Computed values

Formula	Case	Method	Remark	Result
As DB [one Al, one Ga, one In back-bonded] near the Al₂O₃/As-terminated In₀.₅Ga₀.₅As(001) interface	top interface Al₂O₃/In₀.₅Ga₀.₅As(001) with As termination, no. 1, 1.1 Å on the In₀.₅Ga₀.₅As side	DFT-HSE06	one site in one model; one charge is only metastable; this method failed its lab check on Si and SiC	ε_vert(0→-1) − E_VBM(In₀.₅Ga₀.₅As) 1.11 eV; E_relax after vertical transition (0 → -1) 0.50 eV; ε_vert(-1→0) − E_VBM(In₀.₅Ga₀.₅As) -0.14 eV; E_relax after vertical transition (-1 → 0) 0.76 eV; configuration-coordinate difference ΔQ between the 0 and -1 charge states 10.0 amu^½ Å
third transition state for Si–N bond breaking in silicon nitride wet etching by aqueous OH⁻ (cluster model Si(NH₂)(OH)₂-NHSiH₃)	3 further explicit waters, etchant at 1 mol/L, associative path; at this point: H transfer	B3LYP-D4/C-PCM	-	Si-N bond distance (bond to the leaving group) 1.756 angstrom; imaginary frequency magnitude 386 cm-1